First-principles data

With PBEsol ΔSCF on r2SCAN+rVV10 geometries, we obtain for a C atom (in C2H5Al; bonded to 3 H and C) of the adsorbed product of the step O-H* + O-AlEt2* → (O)2AlEt* + C2H6 (earlier: AlEt3 monomer binds at O-H and loses Et as C2H6) on hydroxylated (0001) slab of hexagonal La<sub>2</sub>O<sub>3</sub> (OH coverage: 10.0 nm⁻²) (coverage 0.83 per nm²) (remark: its lab check passed, but had no case like this; one of several forms of this termination; the surface is metastable, as it has a lower form; the product may have lower forms; a little less sure, as it converged slowly) a binding energy E<sub>b</sub> of the carbon 1s level with respect to the vacuum level of the surface without adsorbates (calibrated to one measured line) of 288.60 eV. With r2SCAN ΔSCF on r2SCAN+rVV10 geometries, we obtain for a C atom (bonded to 6 Ti of the surface) of reacted Mo(CO)6 (split into C4MoO4 (on Ti), C (on Ti), O (on Ti) and CO (on Ti)) on bare Ti(0001) (coverage 0.84 per nm²) (remark: its lab check passed, but had no case like this; other products may be lower) a C 1s core-level binding energy relative to E<sub>F</sub> (calibrated against one experimental peak) of 281.80 eV. Calculations on a C atom (in C6H14N; bonded to H, N and 2 C; one of 2 alike) of the adsorbed product of the step SiH3* → SiH2* + H* (earlier: SiH3(NiPr2) dissociates at its bond to NiPr2) on pristine (10-10)-oriented slab of wurtzite-phase ZnO (coverage 0.75 per nm²) with PBEsol ΔSCF on r2SCAN+rVV10 geometries (remark: its lab check passed, but had no case like this; the product may have lower forms) yield a binding energy E<sub>b</sub> of the carbon 1s level with respect to the vacuum level of the surface without adsorbates (calibrated to one measured line) of 290.13 eV. Calculations on a C atom (bonded to 3 H and N; C-N 1.51 Å) of intact adsorbed SiMe3(NMe2) on AlN(0001) surface with three F atoms per four surface Al atoms (coverage 1.00 per nm²) with r2SCAN ΔSCF on r2SCAN+rVV10 geometries (remark: its lab check passed, but had no case like this; the slab has an unscreened polarization field; the slab's own field lowers the top's lines by roughly 0.55 eV against the substrate's; a bond of the surface opens) yield a binding energy E<sub>b</sub> of the carbon 1s level with respect to the vacuum level of the surface without adsorbates (calibrated to one measured line) of 291.57 eV. With r2SCAN ΔSCF on r2SCAN+rVV10 geometries, we obtain for a C atom (in a molecule with no bond to the surface; bonded to 3 H and C; one of 6 alike) of intact adsorbed W(NtBu)2(NMe2)2 on (101) face of alpha-cristobalite SiO<sub>2</sub> carrying 4.9 hydroxyls per square nanometre as single silanols (coverage 0.61 per nm²) (remark: its lab check passed, but had no case like this) a binding energy E<sub>b</sub> of the carbon 1s level with respect to the vacuum level of the surface without adsorbates (calibrated to one measured line) of 290.13 eV. With r2SCAN ΔSCF on r2SCAN+rVV10 geometries, we obtain for a C atom (in C4O4W; bonded to O and W, and to 3 Ta of the surface; C-O 1.40 Å, C-W 2.26 Å, C-surface Ta 2.10 to 2.38 Å; one of 2 alike) of the adsorbed product of the step W(CO)5* → W(CO)4* + CO* (earlier: W(CO)6 dissociates at its bond to CO) on Ta(110) (clean surface) (coverage 0.81 per nm²) (remark: its lab check passed, but had no case like this; the product may have lower forms) a C 1s core-level binding energy relative to E<sub>F</sub> (calibrated against one experimental peak) of 284.38 eV. With PBEsol ΔSCF on r2SCAN+rVV10 geometries, we obtain for a C atom (in CHO2; bonded to H and 2 O) of reacted HCOOH (split into CHO2 (on Ga) and H (on O)) on hydroxylated β-Ga2O3(010), with 5.8 terminal OH and 5.8 bridging OH per nm² (coverage 0.73 per nm²) (remark: its lab check passed, but had no case like this; other products may be lower; less sure, as electrons probably drifted into a level that the hole pulls down) a binding energy E<sub>b</sub> of the carbon 1s level with respect to the vacuum level of the surface without adsorbates (calibrated to one measured line) of 293.54 eV. Calculations on a C atom (bonded to 2 H and C, and to Hf of the surface) of intact adsorbed C2H4 on (001) facet of monoclinic-phase HfO<sub>2</sub>, fluorinated to 7.6 bridging F per nm² (coverage 0.95 per nm²) with r2SCAN ΔSCF on r2SCAN+rVV10 geometries (remark: its lab check passed, but had no case like this; one of several forms of this termination; the surface is metastable, as it has a lower form) yield a binding energy E<sub>b</sub> of the carbon 1s level with respect to the vacuum level of the surface without adsorbates (calibrated to one measured line) of 290.56 eV. With PBEsol ΔSCF on r2SCAN+rVV10 geometries, we obtain for a C atom (in CH3; bonded to 3 H, and to Si of the surface) of reacted AlMe2(OiPr) (split into C4H10AlClO (with Cl from the slab, with no bond to the surface) and CH3 (on Si)) on Si(111), with one Cl on each top Si atom (coverage 0.87 per nm²) (remark: its lab check passed, but had no case like this; other products may be lower) a binding energy E<sub>b</sub> of the carbon 1s level with respect to the vacuum level of the surface without adsorbates (calibrated to one measured line) of 288.89 eV. Calculations on a C atom (bonded to 3 H and N; one of 8 alike) of intact adsorbed Ti(NMe2)4 on Mo(110), with half a layer of O in threefold hollows (2×1) (coverage 0.89 per nm²) with PBEsol ΔSCF on r2SCAN+rVV10 geometries (remark: its lab check passed, but had no case like this; at best metastable, as a reacted form is lower) yield a C 1s core-level binding energy relative to E<sub>F</sub> (calibrated against one experimental peak) of 285.03 eV. Calculations on a C atom (in CO; bonded to O, and to O of the surface) of reacted Cr(CO)6 (split into C4CrO4 (on Ir), CO2 (with O from the slab, with no bond to the surface) and CO (on Ir)) on p(2×2)-O/Ir(111) (0.25 ML, fcc hollow) (coverage 0.98 per nm²) with r2SCAN ΔSCF on r2SCAN+rVV10 geometries (remark: its lab check passed, but had no case like this; other products may be lower) yield a C 1s core-level binding energy relative to E<sub>F</sub> (calibrated against one experimental peak) of 289.12 eV. Calculations on a C atom (bonded to 2 H, C and Zn; one of 2 alike) of intact adsorbed ZnEt2 on Cu(111) (clean surface) (coverage 0.67 per nm²) with RPBE ΔSCF on r2SCAN+rVV10 geometries (remark: its lab check passed, but had no case like this; at best metastable, as a reacted form is lower) yield a C 1s core-level binding energy relative to E<sub>F</sub> (calibrated against one experimental peak) of 283.05 eV. With r2SCAN ΔSCF on r2SCAN+rVV10 geometries, we obtain for a C atom (in C4H13N2Si; bonded to 3 H and N; one of 4 alike) of the adsorbed product of the step SiH(NMe2)3 → SiH(NMe2)2* + NMe2* on clean Ge(100)-p(2×2) with buckled dimers (coverage 0.78 per nm²) (remark: its lab check passed, but had no case like this; the product may have lower forms) a binding energy E<sub>b</sub> of the carbon 1s level with respect to the vacuum level of the surface without adsorbates (calibrated to one measured line) of 290.79 eV. Calculations on a C atom (bonded to 2 H, O and C) of intact adsorbed EtOH on Pt(111) (clean surface) (coverage 0.94 per nm²) with PBEsol ΔSCF on r2SCAN+rVV10 geometries yield a C 1s core-level binding energy relative to E<sub>F</sub> (calibrated against one experimental peak) of 285.64 eV. With PBEsol ΔSCF on r2SCAN+rVV10 geometries, we obtain for a C atom (in C12H10Co2O6; bonded to O and Co; one of 5 alike) of reacted dicobalt hexacarbonyl tert-butylacetylene (rearranged) on ZrO<sub>2</sub>(-111) (monoclinic, hydroxylated, bridging OH at 4.5 nm⁻²) (coverage 0.75 per nm²) (remark: its lab check passed, but had no case like this; other products may be lower; less sure, as electrons probably drifted into a level that the hole pulls down) a binding energy E<sub>b</sub> of the carbon 1s level with respect to the vacuum level of the surface without adsorbates (calibrated to one measured line) of 292.33 eV. Calculations on a C atom (bonded to 3 H and C; one of 4 alike) of intact adsorbed Hf(NEtMe)4 on bare cubic TaN(100), distorted (coverage 0.65 per nm²) with PBEsol ΔSCF on r2SCAN+rVV10 geometries (remark: its lab check passed, but had no case like this; the thin slab distorts; the surface is metastable, as it has a lower form; the slab is probably too thin, so it may be 0.4 eV off; the hole is probably overscreened in this small cell; a charge-transfer final state, so the main line may lie higher) yield a C 1s core-level binding energy relative to E<sub>F</sub> (calibrated against one experimental peak) of 286.38 eV.